Computed values

PtPdGeSi (Pmc21, no. 26), V_Pt×, 32-site supercell, all Δμ = 0 relative to the elemental phases
functional: PET-OMAD-S (machine-learned potential)
defect formation energy: 1.49 eV